Crystal & Space group & System & Functional & Remark & Result \\
\hline
MnFeCoNi & Pmm2, orthorhombic & +1.6% equibiaxial strain in (001) & PBEsol & - & density of states within about 0.2 eV of the Fermi energy 1.251 states/eV per atom; average v$_{F}$ 2.224 10⁵ m/s; degree of spin polarisation around E$_{F}$ 31.64 %; largest atomic spin magnetic moment 2.175 Bohr magnetons; mean in-plane stress σ$_{∥}$ (positive = tensile) 8.383 GPa \\
SnSiO4 & P63mc & - & SevenNet-l3i5 (machine-learned potential) & - & lowest zone-center optical phonon frequency (negative if imaginary) -118.4 1/cm \\
Sn3SiGe4 & P3m1 & - & PBE & - & ΔH$_{f}$ 0.11 eV/atom \\
CrCo$_{3}$ & R$\bar{3}$m, rhombohedral & - & MEAM (force field) & - & second-order elastic constant C$_{44}$ 55.34 GPa; Poisson's ratio ν$_{H}$ in the Hill approximation 0.356; polycrystalline longitudinal sound velocity 5.875 km s⁻¹; transverse sound velocity v$_{t}$ of the polycrystalline aggregate 2.779 km s⁻¹; θ$_{D}$ from elastic constants 416.0 K \\
zinc-blende SiGe & F-43m & -1.6% biaxial strain in the (110) plane & PBEsol & - & E$_{strained}$ − E$_{unstrained}$ 6.622 meV per atom; mean in-plane stress σ$_{∥}$ (positive = tensile) -3.097 GPa \\
ZrSSe & - & sheet, -1.5% biaxial strain in its plane & HSE06@PBE & - & ionization potential (IP) 6.24 eV \\
SnGeSe2 & R-3m & +3.6% uniaxial strain along [11-20] & PBEsol & without LO-TO splitting & highest-frequency Γ mode without LO–TO splitting 152 1/cm \\
Co$_{2}$NiSi$_{6}$ & P$\bar{3}$m1, trigonal & +1.8% [1$\bar{1}$00]/[11$\bar{2}$0] shear strain & PET-OMat-S (machine-learned potential) & - & E$_{strained}$ − E$_{unstrained}$ 0.836 meV per atom; shear stress τ 1.121 GPa \\
LiVF4 & I41md & +3.6% biaxial strain in the (100) plane, other dimensions held & PBEsol & - & magnetization M 0.33 Bohr magnetons per atom \\
MgZnGe$_{2}$O$_{6}$ & Cm, monoclinic & - & rSCAN & - & electron band mass 0.27 m0 \\
CTiO4 & R-3m & at 8 GPa & PBE & - & lattice parameter a 4.764 Å; lattice constant c 27.81 Å; calculated density 2.258 g/cc; mean nearest-neighbour (NN) spacing 1.525 Å; mean bond length between the Ti site and its 4 nearest neighbours 1.753 Å \\
Ni2Cu3Al3 & C2/m & +1.5% biaxial strain in the (010) plane & LDA & - & cell volume per atom 12.0 Å³ per atom \\
Tl2PdFeF7 & Imma & - & PBE+U & - & ΔH$_{f}$ -2.13 eV/atom \\
BiRuFe$_{2}$O$_{6}$ & R3, rhombohedral & - & PBE & - & density of states within about 0.2 eV of the Fermi energy 0.521 states/eV per atom; degree of spin polarisation around E$_{F}$ -52.98 %; largest atomic spin magnetic moment 3.385 Bohr magnetons \\
hafnon (HfSiO$_{4}$) & - & - & PET-MAD-S 1.6 (machine-learned potential) & - & lowest zone-center optical phonon frequency (negative if imaginary) 135.9 1/cm \\
In$_{3}$GaSe$_{4}$ & P3m1, trigonal & under biaxial strain of -3% in the (0001) plane, other dimensions fixed & HSE06@PBE & - & theoretical energy gap 1.46 eV \\